Calculated properties

Formula	System	Method	DOS near E_F (about ±0.2 eV) [states/eV per atom]	Mean carrier speed at the Fermi energy [10⁵ m/s]	E_strain [meV per atom]	Half-trace of the in-plane stress tensor (compression negative) [GPa]
beta1-Cu₃Al	(001) biaxial strain, ε = +1.6%	AM05	0.264	11.84	0.588	0.197